Simulation summary

At the r²SCAN level, Sc4S5Se (C2/m) shows a formation energy of -2.10 eV per atom.

At the r²SCAN level, Ge2Hf3SiTi3 (P-62m, No. 189) shows a formation energy of -0.79 eV per atom.

According to r²SCAN, Cu2Sc3Zn (P4/mmm, No. 123) has a formation energy of -0.33 eV per atom.

According to HSE06+D3(BJ), Se6SnVZr (Cm, No. 8) (remark: doubtful: it includes the strain energy of another functional's geometry) has a formation energy of -0.87 eV per atom.

According to GGA-PBEsol, ordered Zn0.5Cd0.5SnSb2 (I-4, No. 82) has a formation energy of 0.00 eV per atom.

At the MACE-MPA-0 (machine-learned potential) level, CeAu4ZnGa (I-4m2) shows a formation energy of -0.45 eV per atom.

At the r²SCAN+D3(BJ)-ATM level, ordered Cs0.5Rb0.5InO (Cm, No. 8) shows a formation energy of -1.26 eV per atom.

According to HSE, IrPdW6 (Pm-3, No. 200) has a formation energy of 0.15 eV per atom.